First-principles data

Calculations on MgCdZn2S4 [P3m1] with DFT (PBEsol) yield an E_f of -0.91 eV per atom.
With DFT (PBE), we obtain for chalcopyrite LiInSe₂ [I4̄2d, no. 122] an E_f of -0.89 eV per atom.
With DFT-LDA, we obtain for NaLiNb₂O₆ [R3, no. 146] an E_f of -2.88 eV per atom.
With DFT-LDA, we obtain for Cs₆YSc₂As₃Se₃ [P6̄2m, no. 189] (remark: doubtful: it includes the strain energy of another functional's geometry) an E_f of -0.66 eV per atom.
Calculations on InAlS₃ [Cm, no. 8] with r2SCAN+D4 (remark: doubtful: it includes the strain energy of another functional's geometry) yield an E_f of -0.98 eV per atom.
Calculations on In₃Ga₂N₅ [Cm, no. 8] with DFT-LDA (remark: doubtful: it includes the strain energy of another functional's geometry) yield an E_f of -0.35 eV per atom.
Calculations on InGa₃PAs₂Sb [Pm, no. 6] with DFT (PBE) yield an E_f of -0.22 eV per atom.
Calculations on Be₃LaYAs₄ [P6̄m2, no. 187] with DFT (PBE) yield an E_f of -0.54 eV per atom.